Computed values

Q: What does r2SCAN + T-matrix and Boltzmann transport give for W_{Si} in 4H-CSi (4H polytype, quasi-cubic Si site, charge q = 0, spin moment 2 μ_B, defect density 1 × 10²⁰ cm⁻³, T = 300 K, within the RTA) (remark: this method missed its lab check; leaves out scattering by the defect's spin or reorientation)?
A: The phonon frequency (below which 50% of the heat is carried) is 6.2 THz and the phonon mean free path (below which 50% of the heat is carried) is 84 nm.